{"formula": "amorphous SiO2 surface at a coverage of 4.1 OH per nm²", "case": "Al atom (bonded to 3 N, and to O of the surface) of intact adsorbed Al(NMe2)3, 0.69 nm⁻² coverage", "xc": "r2SCAN ΔSCF on r2SCAN+rVV10 geometries", "remark": "its lab check passed, but had no case like this; one small patch, and a learned potential made the glass; the surface is metastable, as it has a lower form; its calibration, in a metal, may not carry over; at best metastable, as a reacted form is lower", "E_B(Al 2p3/2) (adsorbate-free surface E_vac = 0, calibrated to one experimental line) [eV]": 79.40}
{"formula": "reaction IrO(cod)* → IrO* + cod* on Ir(111)", "case": "cod: 1,5-cyclooctadiene", "xc": "optB88-vdW//rev-vdW-DF2", "remark": "the same calculation in rev-vdW-DF2 missed its lab check", "reaction barrier measured from the adsorbed reactant [eV]": 1.76}
{"formula": "a-InGaZnO4 (cooling rate 270 K/ps)", "case": "In atom (neighbours O at 2.13, 2.13, 2.14, 2.16, 2.30 and 2.42 Å; nearest metal Zn at 3.01 Å), pristine structure from quench run 4", "xc": "r²SCAN", "remark": "not checked against measurements; a learned potential made the glass", "initial-state In 1s core-level binding energy shift relative to the In average in the defect-free film [eV]": 0.04}
{"formula": "H–Si(100)(2×1) with one Si–H bond per dimer atom", "case": "band of the Si-C stretch of CH2 bonded to C and Si (mixed with the skeletal bend at Si bonded to C, two Cl and Si; one mode per cell) at the reacting site after the step Si-H* + Si(nPr)Cl3 → Si-Si(nPr)Cl2* + HCl, computational cell 1.2 nm² in area", "xc": "rev-vdW-DF2", "remark": "the product may have lower forms", "avg. bond length (stretching bonds) [Å]": 1.873}
{"formula": "the aqueous cleavage of the Sn-O bond of Sn(OH)3-OIn(OH)2(H2O) (a cluster model of an oxide of In, Ga, Zn or Sn, such as IGZO or ITO) by H3PO4", "case": "3 further explicit waters, etchant at 1 mol/L, an alternative to the lowest path found, a path on which the metal first binds the new group", "xc": "r2SCAN-D4/SMD//B3LYP-D4", "remark": "this method missed its lab check; the metal has fewer neighbors than in many solids, so may react far more easily than its film; the metal may hold too few waters; ωB97M-V's barriers on metals are below measured ones; forms with a further bridge, which can be much lower, were left out", "ΔG‡ at 25 °C (maximum rise in G from the reactants or any prior minimum) [kJ mol⁻¹]": 71.5}
{"formula": "bare monoclinic HfO2(001)", "case": "etch step *HfCl2 + HCl(g) → *HfCl2-Cl + H (on 1 O) (HCl splitting its H-Cl bond; once the site has reacted with 2 HCl), 1.06 nm² cell", "xc": "HSE06-D3(BJ)//r2SCAN+rVV10", "remark": "not checked against measurements; the surface is metastable, as it has a lower form", "E(product) − E(separated reactants) [eV]": -1.09}
{"formula": "otherwise H-terminated 4H-SiC(000-1) with bilayer steps", "case": "reaction H2O(g) → OH* + H* (dissociative adsorption) at two neighbouring atoms of a step's edge (bare Si and bare Si), slab model with a 2.62 nm² lateral cell", "xc": "RPBE//r2SCAN+rVV10", "remark": "not checked against measurements; a structure isn't fully relaxed; its electronic state is in doubt", "energy of the product relative to the separated reactants [eV]": -3.36}
{"formula": "Cu(111) slab, initially bare, with N surface coverage of 9.1 atoms per square nanometre", "case": "periodic surface cell, 0.66 nm² in area", "xc": "r2SCAN+rVV10", "remark": "a rebuilt layer, which a real surface needn't reach; from a provisional projection", "ICOHP prior to modification, averaged over the intact Cu–Cu back bonds of a lifted surface Cu that ends up bound to 2 added N [eV]": -0.92, "average ICOHP per intact back bond to Cu on the modified surface (raised surface Cu coordinated by 2 added N) [eV]": -0.51}
{"formula": "gaseous P2", "case": "name: diphosphorus", "xc": "binary-encounter-Bethe (BEB) theory on Hartree-Fock orbitals with an ωB97M-V threshold", "remark": "not checked against measurements", "total electron-impact ionization cross section at the peak [Å²]": 7.46, "electron energy at the ionization cross section maximum [eV]": 54}
{"formula": "In2O3 in the amorphous state", "case": "O atom (bonded to 4 In; 3.45 Å from the defect) at an O vacancy holding one H (charge -1; as H on metal; the missing O was bonded to 3 In; nearest metals In at 1.4 Å, In at 1.9 Å, In at 2.3 Å, In at 3.1 Å and In at 3.8 Å)", "xc": "r²SCAN", "remark": "such values missed their lab check; a learned potential made the glass; metals trap two of the electrons, and in HSE06 such forms are almost never as stable as charge +1", "nuclear quadrupole coupling constant C_Q of ¹⁷O [MHz]": 3.67, "EFG tensor asymmetry": 0.60}
{"formula": "a-Si3N4 with 4.3 NH2/nm² and 4.3 NH/nm²", "case": "reaction nPrCOOH → C4H7O2* + H* (by O-H scission, opening one of the surface's Si-N bonds; nPrCOOH = butanoic acid), supercell area 1.16 nm², p_gas = 10 Pa", "xc": "transition-state theory on rev-vdW-DF2//r2SCAN+rVV10", "remark": "this method missed its lab check on sticking probabilities; its edge-sharing tetrahedra may be unusually reactive; one patch of a glass that a learned potential made; the product can fall back, so it assumes a further step that takes 1 s; the slab has a lower form; with estimated vibrations", "log10(net TOF / s⁻¹) at 150 °C, without competing reactions": -2.2, "log10(net TOF / s⁻¹) at 250 °C, without competing reactions": -4.5, "log10(net TOF / s⁻¹) at 350 °C, without competing reactions": -6.0, "log10(net TOF / s⁻¹) at 450 °C, without competing reactions": -7.1}
{"formula": "bare TiN(100) surface", "case": "reaction RuO4 → RuO3* + O* at a full inhibitor layer of benzenethiol (bound by PhSH → C6H5S* + ½ H2; 2.8 per nm²), less one molecule per cell,, supercell area 1.78 nm², p_gas = 10 Pa", "xc": "transition-state theory on r2SCAN+rVV10", "remark": "not checked against measurements; from a constrained structure, not a true saddle; other bonds change too; the inhibitors move aside, over an unknown barrier; with estimated vibrations", "log10 of the rate constant of the reverse reaction in s⁻¹ at 250 °C": 8.1}
{"formula": "bilayer of a-Y2O3 on top of a-SiO2", "case": "Si atom (bonded to 4 O at 1.59 to 1.62 Å; 6.0 Å into the amorphous SiO2 from the interface) in a stack", "xc": "HSE06 ΔSCF", "remark": "atoms' shifts narrowly missed their lab check; one small model of the interface; the frozen core made Si's shifts 12% too large in test molecules", "Si 2p binding energy shift relative to the average inside the amorphous SiO2 [eV]": 0.14}
{"formula": "amorphous oxide with a metal composition of In:Ga:Zn = 2:1:2", "case": "H atom (neighbours Ga at 1.66 Å (which has 3 O), Zn at 1.68 Å (3 O); nearest O at 2.79 and 2.80 Å) at an O vacancy holding one H (charge 0; as H on metal; the missing O was bonded to 1 In, 1 Ga and 1 Zn; nearest metals Ga at 1.8 Å, Zn at 1.9 Å, In at 2.7 Å, Zn at 3.0 Å and Zn at 3.3 Å)", "xc": "r²SCAN", "remark": "not checked against measurements; a learned potential made the glass; it may ionize in a larger cell; this form is never the stable one in HSE06", "¹H isotropic hyperfine parameter a [MHz]": 24.9, "¹H HFCC (smallest-magnitude principal component) [MHz]": 21.4, "intermediate-magnitude principal value of the ¹H hyperfine tensor [MHz]": 21.9, "principal value of A(¹H) with the largest magnitude [MHz]": 31.4}
{"formula": "surface reaction Ta(NH3)Br3(a) → Ta(NH2)Br3(a) + H(a) on the N termination of ε-TaN(10-11)", "xc": "rev-vdW-DF2", "remark": "this method missed its lab check", "reaction barrier measured from the adsorbed reactant [eV]": 1.02}
{"formula": "TiBr4 adsorbed on hydroxylated α-Al2O3(0001), with 15.3 bridging OH per nm²", "case": "coverage 0.73 per nm², intact", "xc": "HSE06-D3//r2SCAN+rVV10", "remark": "not checked against measurements", "energy of adsorption, negative when adsorption is favorable [eV]": -1.92}